An O atom (bonded to 1 In, 1 Ga and 1 Zn; 3.73 Å from the defect) at an O vacancy holding one H (charge +1; as H on metal; the missing O was bonded to 2 Ga and 1 Zn; nearest metals Ga at 1.9 Å, Zn at 2.7 Å, Ga at 3.1 Å, Zn at 3.2 Å and Ga at 3.3 Å) in low-density non-crystalline InGaZnO$_4$ (mass density 5.24 g/cm³) was studied in DFT-r2SCAN (remark: not checked against measurements; a learned potential made the glass; without the cell's charged background, about 0.2 eV higher per unit of positive charge; with the core hole its sign may differ), where its initial-state contribution to the O 1s binding energy shift from the average over O atoms in the defect-free film equals 0.04 eV and its initial-state O 1s core-level binding energy shift relative to the same atom in the defect-free structure equals 0.06 eV.